Computed values

Compound	Space group	Method	Electronic DOS in a window of about ±0.2 eV centered on the Fermi energy [states/eV per atom]	Mean carrier speed at the Fermi energy [10⁵ m/s]	Spin polarization ratio near the Fermi energy [%]	Maximum spin magnetic moment on a single atom [μB]
CoNiC2	P4/mmm	r2SCAN	0.491	5.429	-12.00	0.953